* bixbyite In2O3 (Ia-3), Tc on In's site, charge +3, spin 1/2, on the In site with 6 O at a mean 2.19 Å, about C2 symmetry, nucleus: In with 6 O at 2.10 to 2.34 Å, 3.4 Å from the atom with the most spin, mean of 2 alike: r²SCAN on HSE06 geometries (remark: the isotropic part lacks core polarization) Fermi contact hyperfine parameter a of ¹¹⁵In 128 MHz, axial component of the ¹¹⁵In hyperfine tensor, (A∥ − a_iso)/2 5.83 MHz